Computed values

Crystal  System  Functional  Remark  Harmonic wavenumber [cm-1]
α-cristobalite SiO2(101) with 4.9 single silanols per nm²  loss peak (mostly the O-H stretch of weakly hydrogen-bonded OH bonded to Si) in the infrared difference spectrum (after less before, reacting groups only, field normal to the surface, 20 cm-1 line width) of the step O-SiMe3* + SiCl4 → O-SiCl3* + SiMe3Cl (earlier: SiMe3(NMe2) binds at O-H and loses NMe2 as HNMe2), 1.6 nm² cell  r²SCAN+rVV10  such values missed their lab check in r2SCAN+rVV10; the product may have lower forms  3696